* rhombohedral Ti₂WTaC₄ [R3m]: PET-OMAD-S (machine-learned potential) elastic constant C44 196.5 GPa, Poisson's ratio (Hill average) 0.256, longitudinal speed of sound in a polycrystal 6.925 km/s, transverse speed of sound in a polycrystal 3.966 km/s, elastic Debye temperature 604.2 K